HISS+SOC predicts that AlInAsSb (Pmm2) (+1.2% uniaxial strain along [010]) has a calculated band gap of 1.08 eV. DFT (PBEsol) gives SnHf3O8 (P-43m) a shear modulus (Hill average) of 58.24 GPa, a Young's modulus (Hill average) of 161.6 GPa, an elastic constant C11 of 390.5 GPa, an elastic constant C12 of 163.2 GPa and an elastic constant C44 of 35.92 GPa. evGW0@r2SCAN gives Ga2TeS (P-3m1) (+4.5% shear strain between [1-100] and [0001]) a calculated smallest direct gap of 1.827 eV. rev-vdW-DF2 gives Ir2TaMg (Fm-3m) a volume of 15.6 Å³/atom. B1WC gives cubic CaSiO3 perovskite (Pm-3m) (+4.5% biaxial strain in the (110) plane) a calculated smallest direct gap of 5.317 eV, an energy relative to the unstrained cell of 57.79 meV/atom and a mean in-plane stress, positive in tension of 21.47 GPa. PBEsol+DMFT predicts that CoPtF6 (R-3) (+0.8% biaxial strain in the (10-10) plane) has a calculated band gap of 2.60 eV. DFT (PBEsol) gives Sr2NiO2F2 (I4/mmm) a transverse speed of sound in a polycrystal of 3.020 km/s and an elastic Debye temperature of 418.7 K. DD-PBE0 predicts that CaBaSbF (P4/nmm) has a calculated smallest direct gap of 2.220 eV.